First-principles data

crystal	system	theory	remark	result
the reaction Sc(CH3CH(CH2)CH3)Cl2* → Sc(CH3C(CH2)CH3)Cl2* + H* on Al/Sc-terminated Al3Sc(111)	-	optB88-vdW//rev-vdW-DF2	this method puts whole depositions too far uphill	energy of reaction with all species adsorbed separately -0.11 eV
hydroxylated m-ZrO<sub>2</sub>(-111) with 4.5 bridging OH groups per nm²	reaction O-H* + HfCl4 → O-HfCl3* + HCl (first ligand exchange), 1.33 nm² cell	ωB97M-V//r2SCAN+rVV10	not checked against measurements	reaction energy from separated reactants to separated products -2.16 eV; reaction energy excluding product desorption (separated reactants to adsorbed products) -2.85 eV; E<sub>des</sub> of the gaseous product 0.69 eV
the reaction RuI* → Ru* + I* on Ru(0001)	-	r2SCAN+rVV10//rev-vdW-DF2	this method puts whole depositions too far uphill; a pose with a barely broken bond is lower	energy of reaction with all species adsorbed separately -0.57 eV
the reaction Al(CH3CH(CH2)CH3)Cl2* → Al(CH3CH(CH2)CH3)Cl* + Cl* on Al/Ni-terminated NiAl(110)	-	r2SCAN+rVV10//rev-vdW-DF2	this method puts whole depositions too far uphill	energy of reaction with all species adsorbed separately 0.26 eV
H<sub>2</sub>O* → OH* + H* on the Si-terminated C54-TiSi<sub>2</sub>(111) surface	-	optB88-vdW//rev-vdW-DF2	not checked against measurements	energy of reaction with all species adsorbed separately -0.79 eV
methylated amorphous SiO<sub>2</sub> as a model for SiOCH, with 2.8 Si–CH<sub>3</sub> nm⁻² and 1.4 OH nm⁻²	reaction O-H* + Si(nPr)(OMe)3 → O-Si(nPr)(OMe)2* + MeOH (Si(nPr)(OMe)3 = trimethoxy(propyl)silane), 1.45 nm² cell	rev-vdW-DF2//r2SCAN+rVV10	not checked against measurements; one patch of a glass that a learned potential made; the slab may have a lower form	ΔE<sub>rxn</sub> (separated reactants → adsorbed products) -0.93 eV; reaction energy from the separated reactants to the separated products -0.62 eV; product desorption energy 0.30 eV
elementary step TiHF<sub>3</sub>* → TiF<sub>3</sub>* + H* on the Al-terminated (110) surface of γ-TiAl	-	RPBE//rev-vdW-DF2	this method puts whole depositions too far uphill; may include the slab's own magnetism	energy of reaction with all species adsorbed separately 0.10 eV
surface reaction SiH<sub>2</sub>N(CH<sub>3</sub>)<sub>2</sub>_ads → SiHN(CH<sub>3</sub>)<sub>2</sub>_ads + H_ads on single-crystal Mo(321)	-	r2SCAN+rVV10//rev-vdW-DF2	not checked against measurements	energy of reaction with all species adsorbed separately -0.64 eV
Rh–acac bond cleavage on Rh(111) (Rh(acac)(CO)<sub>2</sub>* → Rh(CO)<sub>2</sub>* + acac*)	acac: acetylacetonate	optB88-vdW//rev-vdW-DF2	this method puts whole depositions too far uphill	energy of reaction with all species adsorbed separately 0.35 eV
a-HfO<sub>2</sub> with an OH site density of 6.7 sites/nm²	reaction O-H* + HfCp(NMe2)3 → O-Hf(C5H5)(NMe2)2* + HNMe2 (HfCp(NMe2)3 = (cyclopentadienyl)tris(dimethylamido)hafnium) at a full inhibitor layer of 1,3-dimethylimidazol-2-ylidene (bound by IMe + H* → C5H9N2*; 0.8 per nm²), 1.19 nm² cell	HSE06-D3(BJ)//r2SCAN+rVV10	not checked against measurements; one patch of a glass that a learned potential made	ΔE<sub>rxn</sub> (separated reactants → adsorbed products) -2.57 eV; reaction energy from the separated reactants to the separated products -1.94 eV
amorphous Si<sub>3</sub>N<sub>4</sub> with 4.3 NH<sub>2</sub> and 4.3 NH per 100 Å² of surface	reaction [C2H3O2]* + HfCp(OMe)3 → OMe* + [C2H3O2]Hf(C5H5)(OMe)2 (HfCp(OMe)3 = (cyclopentadienyl)trimethoxohafnium) at a full inhibitor layer of acetic acid (bound by AcOH + NH2* → C2H3O2* + NH3; 4.3 per nm²), 1.16 nm² cell	rev-vdW-DF2//r2SCAN+rVV10	not checked against measurements; its edge-sharing tetrahedra may be unusually reactive; one patch of a glass that a learned potential made; the by-product is still bonded; the slab has a lower form	relative energy of the intermediate still holding the byproduct (separated reactants = 0) 0.39 eV
conversion of adsorbed IrCl(CO)<sub>3</sub> and adsorbed oxygen into adsorbed IrCl(CO)<sub>2</sub> and adsorbed CO<sub>2</sub> on Ir(111)	-	r2SCAN+rVV10//rev-vdW-DF2	this method puts whole depositions too far uphill	energy of reaction with all species adsorbed separately 0.39 eV
bare amorphous InGaZnO<sub>4</sub> surface	etch step HBr(g) → Br (on 2 Zn) + H (on 1 O) (HBr splitting its H-Br bond, starting over Ga and O), 1.16 nm² cell	ωB97M-V//r2SCAN+rVV10	not checked against measurements; one patch of a glass that a learned potential made	reaction energy relative to the separated reactants -2.86 eV
the reaction Ni(CH3N(CH2)CH2CH2N(CH3)CH3)* → Ni* + CH3N(CH2)CH2CH2N(CH3)CH3* on Ni/Si-terminated NiSi(111)	-	optB88-vdW//rev-vdW-DF2	this method puts whole depositions too far uphill	energy of reaction with all species adsorbed separately 0.44 eV
splitting of adsorbed MoF<sub>3</sub> into adsorbed MoF<sub>2</sub> and one fluorine adatom on the silicon-terminated (10-11) plane of hexagonal MoSi<sub>2</sub>	-	RPBE//rev-vdW-DF2	this method puts whole depositions too far uphill; the surface itself rearranges; a bond is so stretched that an adsorbate may be little more than its pieces	energy of reaction with all species adsorbed separately -0.46 eV
amorphous WO3 with 4.1 OH per nm² (a model of tungsten's native oxide)	reaction MoF6 → MoF5* + F*, 1.46 nm² cell	r2SCAN+rVV10	not checked against measurements; one patch of a glass that a learned potential made	ΔE<sub>rxn</sub> (separated reactants → adsorbed products) -1.07 eV